Computed values

crystal, symmetry, case, method, remark, result
SnAg3Te3, R-3, (0001) surface, r2SCAN+rVV10, -, vacuum work function 4.69 eV
In3AgAs2Te2, C2, (101) surface, "HSE06, as a correction to r2SCAN+rVV10", -, ionization energy I from DFT-HSE06 5.16 eV; hybrid-functional (HSE06) electron affinity at the most stable facet 4.50 eV
layered LiCrO2, R-3m, (0001) surface, "HSE06, as a correction to r2SCAN+rVV10", about 2.1 eV more on a face of like energy, ionization energy I from DFT-HSE06 3.54 eV; hybrid-functional (HSE06) electron affinity at the most stable facet -1.45 eV
InCu2BS4, I-42m, (111) surface, r²SCAN, may be polar, surface energy 0.55 J/m2